Calculated properties

| Crystal | Space group | System | Theory | Remark | Result | lab value |
|---|---|---|---|---|---|---|
| InBTeF$_4$ | F$\bar{4}$3m | Sb substitutional on Te (SbTe), 1-in-4 replacement | revPBE | doubtful: it includes the strain energy of another functional's geometry | substitution energy 0.59 eV | - |
| HfTi2VO8 | P2/m | neutral O vacancy (next to 2 Ti and 1 V), 24-atom cell | r2SCAN | - | total spin magnetic moment of the cell 4 μB; largest on-site spin moment 1.762 μB | - |
| HfZnO$_3$ | R32 | neutral F interstitial ($\mathrm{F_{i}}$), 40-atom host supercell | PBEsol | - | largest displacement magnitude among host-lattice atoms 0.947 Å | - |
| MnFeB$_8$ | P2/m | (110) surface, 10.0 Å thick | PBE | doubtful | avg. NN distance r$_{NN}$ 1.743 Å; film thickness (nucleus to nucleus) 8.614 Å; shortest nearest-neighbor distance 1.619 Å | - |
| SrAgAs | P6$_3$/mmc | (11$\bar{2}$0) surface, 8.9 Å thick | r2SCAN | - | avg. NN distance r$_{NN}$ 2.754 Å; film thickness (nucleus to nucleus) 6.844 Å; shortest nearest-neighbor distance 2.526 Å | - |
| Hf$_4$Tl$_2$Sn | Cmmm | - | LDA | - | D(E) averaged from about 0.4 eV below to about 0.4 eV above E$_F$ 0.444 states/eV per atom | - |
| ZrTiH2 | Pmmm | neutral C interstitial, 32-atom cell | PBEsol | - | largest displacement magnitude among host-lattice atoms 0.138 Å | - |
| TiNbGe4 | F222 | - | PET-MAD-S 1.6 (machine-learned potential) | - | average volume per atom 15.9 Å³ per atom | - |
| Na$_2$NiAlF$_7$ weberite | - | neutral vacancy on the Ni sublattice (VNi), 44-atom host supercell, chemical potentials taken from the elemental phases | r2SCAN | doubtful: it includes the strain energy of another functional's geometry | formation energy 5.71 eV | - |
| anti-CdI2-type dititanium oxide | P$\bar{3}$m1 | (11$\bar{2}$0) surface, 4.4 Å thick | SevenNet-0 (machine-learned potential) | - | E$_{surf}$ 1.56 J m⁻² | - |
| BiFeO$_3$ (bismuth ferrite) | R3c | - | r2SCAN | not the ground state | D(E) averaged from about 0.4 eV below to about 0.4 eV above E$_F$ 0.263 states/eV per atom; near-E$_F$ spin polarization -26.22 %; largest on-site spin moment 4.011 μB | ordered moment = 3.7 μB (perovskite, for Fe, neutron diffraction) |
| Li$_2$FCl | P3m1 | - | SevenNet-0 (machine-learned potential) | - | ΔH$_f$ -2.32 eV/atom | - |
| In4AlGaSe6 | - | sheet | PET-MAD-S 1.6 (machine-learned potential) | - | ΔH$_f$ -0.69 eV/atom | - |
| Fe$_2$AsI | - | 2D slab | PBEsol | doubtful | E$_{vac}$ − E$_F$ 5.23 eV | - |
| B2 CoFe | Pm$\bar{3}$m | (110) surface, 10.0 Å thick | PBEsol | doubtful: it includes the strain energy of another functional's geometry | E$_{surf}$ 3.18 J m⁻² | - |
| PtCuAl3 | P3m1 | neutral Al-on-Cu antisite, 30-atom cell | PBEsol | - | mean outward relaxation of the nearest neighbours around the defect 0.058 Å; largest displacement magnitude among host-lattice atoms 0.136 Å | - |
| B2 RuAl | Pm-3m | - | PBEsol | - | D(E) averaged from about 0.2 eV below to about 0.2 eV above E$_F$ 0.780 states/eV per atom; mean Fermi velocity ⟨v$_F$⟩ 5.663 10⁵ m/s | - |
| Ni$_2$GeSi | P2$_1$/m | (010) surface, 5.1 Å thick | r2SCAN | - | D(E) averaged from about 0.2 eV below to about 0.2 eV above E$_F$ 0.475 states/eV per atom | - |
| Heusler FeCo$_2$In | Fm$\bar{3}$m | (110) surface, 6.2 Å thick | MACE-MPA-0 (machine-learned potential) | - | E$_{surf}$ 1.58 J m⁻² | - |
| Nb$_2$CN | Pmmn | (001) surface, 18.8 Å thick | PBE | doubtful: it includes the strain energy of another functional's geometry | E$_{surf}$ 1.94 J m⁻² | - |
| half-Heusler YNiBi | F$\bar{4}$3m | neutral native Bi interstitial ($\mathrm{Bi_{i}}$), 24-atom host supercell, chemical potentials taken from the elemental phases | PET-OMat-S (machine-learned potential) | - | formation energy 4.46 eV | - |
| InAl4Sb5 | Cm | neutral Al vacancy (site 3 of 4), 30-atom cell | PBEsol | doubtful | total spin magnetic moment of the cell 0.214 μB; largest on-site spin moment 0.026 μB | - |
| ScAlN$_2$ | P4/mmm | (110) surface, 4.3 Å thick | HSE06 | - | calculated E$_g$ 2.04 eV | - |
| Sc$_3$Cd | P6$_3$/mmc | (0001) surface, 13.0 Å thick | PBE | - | D(E) averaged from about 0.2 eV below to about 0.2 eV above E$_F$ 1.749 states/eV per atom | - |